DFT results

monoclinic Hg2Zn2Se3Te (C2) by HSE06 -> calculated lowest direct band-gap energy E_dir 0.949 eV, hole effective mass mh* harmonically averaged over directions 0.171 m₀
tetragonal Li2ZnGeTe4 (I-42m) by SevenNet-l3i5 (machine-learned potential) -> elastic stiffness constant C44 12.21 GPa, ν_VRH 0.324, vL (polycrystal) 3.018 km s⁻¹, transverse elastic wave velocity in the polycrystal 1.540 km s⁻¹, θD from the mean sound velocity 165.3 K